HSE06 run on LiSi2C2 (R-3m) finished: complexity factor of the holes in HSE06 = 7.6, hole mass in HSE06, in the lightest direction = 0.15 mₑ, hole mass in HSE06, in the heaviest direction = 3.18 mₑ, least vertical distance from the holes' band to the next, near its edge, in HSE06 = 0.97 eV, assured complexity factor of the holes in HSE06 = 7.6, assured density-of-states mass of the holes in HSE06 = 1.58 mₑ
HSE06 run on SrCrO2 (P4/mmm) (remark: without spin-orbit coupling) finished: complexity factor of the holes in HSE06 = 3.3, hole mass in HSE06, in the lightest direction = 2.08 mₑ, least vertical distance from the holes' band to the next, near its edge, in HSE06 = 0.42 eV, assured complexity factor of the holes in HSE06 = 3.3, assured density-of-states mass of the holes in HSE06 = 5.47 mₑ